DFT results

We ran DD-r²SCAN on an Ir_i center in monoclinic HfO2 (net spin 2 μB at charge +5 and 1 μB at charge +4) (remark: an unsure charge correction; such values missed their lab check) and found that its reorganization energy in charge state +5, from the optimized geometry of charge state +4 is 0.90 eV, its Huang–Rhys factor on the q = +5 potential energy surface, starting from the q = +4 structure is 23, its effective phonon energy ħΩ in charge state +5, along the +5/+4 configuration coordinate is 31 meV, its reorganization energy in charge state +4, from the optimized geometry of charge state +5 is 0.97 eV, its Huang–Rhys factor on the q = +4 potential energy surface, starting from the q = +5 structure is 25 and its effective phonon energy ħΩ in charge state +4, along the +5/+4 configuration coordinate is 32 meV.